Computed values

With MEAM (force field), we obtain for hexagonal Mn3Ni(10-10) surface (P63/mmc, no. 194) (12.8 Å thick) a surface energy per unit area of 1.51 J/m2.
Calculations on the (111) surface of Pd2Ni6N (Fm-3m) (4.2 Å film) with BLYP (remark: doubtful: it includes the strain energy of another functional's geometry) yield a surface energy per unit area of 1.36 J/m2.
Calculations on tetragonal Ta3Mo4Cr(110) surface (P4/mmm, no. 123) (11.1 Å thick) with r2SCAN meta-GGA yield a surface energy per unit area of 2.87 J/m2.
With HSE06 hybrid DFT, we obtain for orthorhombic NbW2(010) surface (Cmmm, no. 65) (13.5 Å thick) (remark: doubtful: it includes the strain energy of another functional's geometry) a surface energy per unit area of 3.16 J/m2.
With MACE-MPA-0 (machine-learned potential), we obtain for the (11-20) surface of CoCu3 (P-6m2) (3.7 Å film) a surface energy per unit area of 1.73 J/m2.
With PET-MAD-S 1.6 (machine-learned potential), we obtain for orthorhombic AgAlS2(010) surface (Pna21, no. 33) (15.7 Å thick) a surface energy per unit area of 0.51 J/m2.
Calculations on monoclinic RhAuGa3(110) surface (C2/m, no. 12) (8.7 Å thick) with r2SCAN meta-GGA (remark: doubtful: the cells may differ in a second way, such as a distortion that only some of them made, so their differences needn't come from the stated change) yield a surface energy per unit area of 0.79 J/m2.
Calculations on rhombohedral Sc2Au4ZnGa(11-20) surface (R-3m, no. 166) (9.2 Å thick) with r2SCAN meta-GGA yield a surface energy per unit area of 1.05 J/m2.
With DFT (PBEsol), we obtain for orthorhombic Zr2Ag4Zn3(001) surface (Fmmm, no. 69) (13.4 Å thick) a surface energy per unit area of 1.36 J/m2.
With HSEsol, we obtain for the (010) surface of Hf2CoAu (P21/m) (8.3 Å film) (remark: doubtful: it includes the strain energy of another functional's geometry) a surface energy per unit area of 2.17 J/m2.
Calculations on orthorhombic BaH2TeO2F4(100) surface (Pmn21, no. 31) (16.4 Å thick) with SevenNet-0 (machine-learned potential) yield a surface energy per unit area of 0.21 J/m2.
With MACE-MPA-0 (machine-learned potential), we obtain for tetragonal Fe5Al4Si(101) surface (P4/mmm, no. 123) (5.5 Å thick) a surface energy per unit area of 2.13 J/m2.
With DFT (PBEsol), we obtain for tetragonal MoIr5Al4(101) surface (P4/mmm, no. 123) (11.4 Å thick) a surface energy per unit area of 3.01 J/m2.
With HSE06 hybrid DFT, we obtain for the (010) surface of BaPbHgO2Br2 (Cm) (8.2 Å film) a surface energy per unit area of 0.28 J/m2.
Calculations on rhombohedral Sr2MgZn(11-20) surface (R3m, no. 160) (7.1 Å thick) with DFT (PBEsol) yield a surface energy per unit area of 0.54 J/m2.
Calculations on trigonal LaScNi2Ga2(10-10) surface (P-3m1, no. 164) (3.7 Å thick) with PET-OMat-S (machine-learned potential) yield a surface energy per unit area of 1.47 J/m2.
Calculations on the (001) surface of In2Al (C2/c) (6.7 Å film) with PET-MAD-S 1.6 (machine-learned potential) (remark: doubtful) yield a surface energy per unit area of 0.50 J/m2.
With vdW-DF3-opt2, we obtain for tetragonal Pd2Te(001) surface (I4/mmm, no. 139) (12.3 Å thick) a surface energy per unit area of 1.39 J/m2.
With r2SCAN meta-GGA, we obtain for rhombohedral Hf2Ti2C3N(11-20) surface (R-3m, no. 166) (4.7 Å thick) a surface energy per unit area of 3.65 J/m2.
With PET-OMat-S (machine-learned potential), we obtain for rhombohedral V2Mn3CoSi2(11-20) surface (R3m, no. 160) (7.9 Å thick) a surface energy per unit area of 2.48 J/m2.
Calculations on hexagonal ScTi3In3(10-11) surface (P63/m, no. 176) (7.8 Å thick) with MACE-MPA-0 (machine-learned potential) yield a surface energy per unit area of 1.25 J/m2.
With EAM (force field), we obtain for orthorhombic Co5Cu2(100) surface (Immm, no. 71) (4.9 Å thick) a surface energy per unit area of 2.12 J/m2.
Calculations on tetragonal K2NiF4(001) surface (I4/mmm, no. 139) (6.5 Å thick) with r2SCAN meta-GGA (remark: not the ground state) yield a surface energy per unit area of 0.22 J/m2.
With PET-OMAD-S (machine-learned potential), we obtain for orthorhombic Ca2Zn3(100) surface (Immm, no. 71) (4.4 Å thick) a surface energy per unit area of 0.78 J/m2.